Computed values

antiperovskite Sr3SnO (space group Pm-3m, no. 221); DFT-r2SCAN (remark: without LO-TO splitting); highest Γ-point phonon frequency: 251 cm⁻¹
MgCd5Pt4Au2 (space group I4/mmm, no. 139); DFT-PBEsol; electronic density of states near the Fermi level (within about 0.4 eV): 0.276 states/eV per atom; Voigt–Reuss–Hill shear modulus: 39.07 GPa; VRH-averaged elastic modulus E: 107.4 GPa; maximum zone-centre phonon frequency ω_max of the modelled cell: 270.6 cm⁻¹; mixing enthalpy with respect to P4/mmm Mg3Pt2Au and P4/mmm Cd3Pt2Au: -8.409 meV/atom; ν_VRH: 0.374